Calculated properties

According to HISS, a Ta substitutional on Ti (next to 6 V) in trigonal V$_7$Ti$_5$ in P-3m1 (site fraction 1/15) has a near-Fermi-level density of states (DOS, window half-width ≈ 0.4 eV) of 1.197 states/eV per atom.
At the optB88-vdW level, Sn substituting for Al in LaAg3Al in I4mm (1 in 5) shows a near-Fermi-level density of states (DOS, window half-width ≈ 0.4 eV) of 0.645 states/eV per atom.
At the LDA level, Hf substituting for Zr in ZrPdTe4 in P-3m1 (1 in 4) shows a near-Fermi-level density of states (DOS, window half-width ≈ 0.4 eV) of 0.469 states/eV per atom.
According to PBEsol, a Mg substitutional on In in rhombohedral InAg$_5$ in R32 (site fraction 1/4) (remark: doubtful) has a near-Fermi-level density of states (DOS, window half-width ≈ 0.4 eV) of 0.256 states/eV per atom.
According to MS1, neutral interstitial H in monoclinic ZrHf$_3$Se$_6$Te$_2$ in P2/m (calculated in a cell of 24 atoms) has a near-Fermi-level density of states (DOS, window half-width ≈ 0.4 eV) of 0.172 states/eV per atom.
As measured, Pt3V (phase not stated) has an ordered moment of 1 μB (for V, 1.7 K, atomically ordered). At the r2SCAN level, D022 Pt$_3$V in I4/mmm shows a near-Fermi-level density of states (DOS, window half-width ≈ 0.4 eV) of 0.849 states/eV per atom, a spin polarization around the Fermi energy of 35.91 % and a largest on-site spin moment of 1.310 μB.
At the PBEsol level, a neutral Y interstitial in monoclinic Pt$_3$YP in Pm (calculated in a cell of 30 atoms) shows a near-Fermi-level density of states (DOS, window half-width ≈ 0.4 eV) of 0.399 states/eV per atom.
According to r2SCAN, a F substitutional on O in monoclinic YAsO in Cm (site fraction 1/10) (remark: doubtful) has a near-Fermi-level density of states (DOS, window half-width ≈ 0.4 eV) of 0.132 states/eV per atom.